First-principles data

crystal  symmetry  system  theory  remark  result
CaYPdPt  Amm2  -  r2SCAN  -  Vzz(Pt) 16.7 ×10²¹ V/m²; Pt quadrupolar asymmetry parameter ηQ 0.02
KRuIrO6  P312  -  r2SCAN  -  Vzz(Ir) 15.5 ×10²¹ V/m²; Ir quadrupolar asymmetry parameter ηQ 0.00; magnitude of the Ir quadrupole coupling constant 305 MHz; highest Ir NQR frequency 153 MHz
Ag3SbSe2S2  C2  F atom occupying a S lattice site (F_S)  HSE06  -  (+1/-1) transition level above the valence band 0.71 eV; (+1/-1) transition level below the conduction band 0.37 eV
Cd5OS4  I-4m2  Cd-site vacancy (V_Cd), at (0, 0, 0.22) on a 4e lattice site  HSE06  further charges may be stable  (+4/+3) transition level above the valence band 0.85 eV; (+4/+3) transition level below the conduction band 0.90 eV; (+3/+2) triple donor level above the valence band 0.92 eV; (+3/+2) triple donor level below the conduction band 0.83 eV; (+2/-2) transition level above the valence band 1.33 eV; (+2/-2) transition level below the conduction band 0.41 eV